Calculated properties

vdW-DF-cx run on 2H-TaS2 (P63/mmc, no. 194), 2D sheet, thickness of 4 layers finished: energy of cleavage = 0.5 J/m2
DFT-PBE run on ordered Sn0.5Ge0.5O2 (P-421m, no. 113), (1 0 0) surface, film thickness 9.2 Å finished: valence band maximum below the vacuum level = 7.8 eV